Calculated properties

wurtzite AlN [P63mc], Ga on Al's site next to Zn on Al's site, charge +1, spin 1, about Cs symmetry, nucleus: N with 3 Al at 1.91 Å and 1 Zn at 2.15 Å, with the most spin by DD-PBE0 on HSE06 geometries -> a_iso(¹⁴N) 7.16 MHz, nitrogen-14 anisotropic hyperfine parameter (A∥ − a)/2 13.3 MHz, quadrupolar coupling constant CQ for nitrogen-14 5.06 MHz, Voronoi spin population of the atom 0.567 electrons
h-BN [No. 194], defect pair of a Si-on-B substitution and a B vacancy, at the measured lattice, charge -1, spin 1/2, about C1 symmetry, nucleus: N with 3 B at 1.43 to 1.47 Å, 2.43 Å from the atom with the most spin by HSE06 -> a_iso(¹⁴N) 10.7 MHz, nitrogen-14 anisotropic hyperfine parameter (A∥ − a)/2 1.77 MHz, quadrupolar coupling constant CQ for nitrogen-14 0.12 MHz, asymmetry parameter η 0.88, Voronoi spin population of the atom 0.028 electrons, net s-electron spin within the atom's projector augmented-wave sphere 0.004 electrons
wurtzite GaN [P63mc], Fe on Ga's site next to interstitial F, charge -1, spin 5/2, about Cs symmetry, nucleus: N with 3 Ga at 1.88 to 1.96 Å and 1 Fe at 2.06 Å, 2.06 Å from the atom with the most spin by HSE06 -> a_iso(¹⁴N) 6.22 MHz, nitrogen-14 anisotropic hyperfine parameter (A∥ − a)/2 1.33 MHz, quadrupolar coupling constant CQ for nitrogen-14 -1.01 MHz, asymmetry parameter η 0.50, Voronoi spin population of the atom 0.156 electrons, net s-electron spin within the atom's projector augmented-wave sphere 0.012 electrons